Calculated properties

DFT-r2SCAN run on InGaZnO4 (amorphous, low density, 4.75 g/cm³), O atom (bonded to 1 In, 1 Ga and 1 Zn; 3.65 Å from the defect) at interstitial H (charge -1; as a hydroxyl; nearest metals Zn at 2.5 Å, Zn at 2.5 Å, Zn at 3.2 Å, Ga at 3.6 Å and In at 3.6 Å) (remark: not checked against measurements; a learned potential made the glass; metals trap two of the electrons, and in HSE06 such forms are almost never as stable as charge +1; without the cell's charged background, about 0.2 eV higher per unit of positive charge; with the core hole its sign may differ) finished: initial-state oxygen 1s core-electron binding energy minus its mean value in the film without defects = -0.17 eV, initial-state O 1s core-level binding energy shift relative to the same atom in the defect-free structure = -0.13 eV
DFT-r2SCAN run on amorphous In-Ga-Zn-O (In:Ga:Zn = 2:1:3), O atom (bonded to 2 In and 2 Zn; to 1 In and 3 Zn without the defect; 3.04 Å from the defect) at an O vacancy holding one H (charge +1; as H on metal; the missing O was bonded to 1 In and 2 Zn; nearest metals Zn at 2.0 Å, Zn at 2.2 Å, In at 2.5 Å, Zn at 3.0 Å and In at 3.1 Å) (remark: not checked against measurements; a learned potential made the glass; without the cell's charged background, about 0.2 eV higher per unit of positive charge; with the core hole its sign may differ) finished: initial-state oxygen 1s core-electron binding energy minus its mean value in the film without defects = -0.74 eV, initial-state O 1s core-level binding energy shift relative to the same atom in the defect-free structure = 0.28 eV
DFT-r2SCAN run on amorphous Ga-Zn oxide (Ga:Zn = 1:1), O atom (bonded to 1 Ga and 3 Zn; 3.49 Å from the defect) at interstitial H (charge +1; as a hydroxyl; nearest metals Ga at 2.4 Å, Ga at 2.5 Å, Ga at 2.5 Å, Zn at 2.6 Å and Zn at 2.7 Å) (remark: not checked against measurements; a learned potential made the glass; without the cell's charged background, about 0.2 eV higher per unit of positive charge; with the core hole its sign may differ) finished: initial-state oxygen 1s core-electron binding energy minus its mean value in the film without defects = 0.71 eV, initial-state O 1s core-level binding energy shift relative to the same atom in the defect-free structure = 0.19 eV
DFT-r2SCAN run on amorphous In-Ga-O with In:Ga = 1:1, O atom (bonded to 3 Ga; 3.92 Å from the defect) at interstitial H (charge -1; as H on metal; nearest metals Ga at 1.6 Å, Ga at 2.0 Å, Ga at 2.8 Å, In at 3.2 Å and In at 3.2 Å) (remark: not checked against measurements; a learned potential made the glass; usually not the lowest form at this charge; without the cell's charged background, about 0.2 eV higher per unit of positive charge; with the core hole its sign may differ) finished: initial-state oxygen 1s core-electron binding energy minus its mean value in the film without defects = 0.23 eV, initial-state O 1s core-level binding energy shift relative to the same atom in the defect-free structure = -0.25 eV
DFT-r2SCAN run on amorphous In-Ga-Zn-O (In:Ga:Zn = 1:2:1), O atom (bonded to 1 In, 1 Ga and 2 Zn; 2.86 Å from the defect) at an O vacancy holding one H (charge +1; as H on metal; the missing O was bonded to 3 Ga; nearest metals Ga at 1.9 Å, Ga at 2.3 Å, Ga at 2.3 Å, Zn at 2.5 Å and Ga at 3.4 Å) (remark: not checked against measurements; a learned potential made the glass; without the cell's charged background, about 0.2 eV higher per unit of positive charge; with the core hole its sign may differ) finished: initial-state oxygen 1s core-electron binding energy minus its mean value in the film without defects = 0.32 eV, initial-state O 1s core-level binding energy shift relative to the same atom in the defect-free structure = 0.20 eV
DFT-r2SCAN run on amorphous In-Ga-Zn oxide (In:Ga:Zn = 2:1:1), O atom (bonded to 3 In and 1 Zn; 2.62 Å from the defect) at an O vacancy holding two H (charge 0; as two H on metals; the missing O was bonded to 3 In and 1 Zn; nearest metals In at 2.0 Å, In at 2.2 Å, In at 2.3 Å, Zn at 3.1 Å and Ga at 3.6 Å) (remark: not checked against measurements; a learned potential made the glass; with the core hole its sign may differ) finished: initial-state oxygen 1s core-electron binding energy minus its mean value in the film without defects = 0.80 eV, initial-state O 1s core-level binding energy shift relative to the same atom in the defect-free structure = -0.42 eV
DFT-r2SCAN run on amorphous In-Ga-Zn-O (In:Ga:Zn = 3:1:1), O atom (bonded to 1 In and 2 Ga; 3.90 Å from the defect) at an O vacancy (charge 0; the missing O was bonded to 2 In and 1 Zn; nearest metals In at 1.7 Å, Zn at 1.8 Å, In at 1.9 Å, In at 3.3 Å and Zn at 3.3 Å) (remark: not checked against measurements; a learned potential made the glass; it may ionize in a larger cell; includes a lasting rearrangement of the glass; with the core hole its sign may differ) finished: initial-state oxygen 1s core-electron binding energy minus its mean value in the film without defects = -0.59 eV, initial-state O 1s core-level binding energy shift relative to the same atom in the defect-free structure = -0.33 eV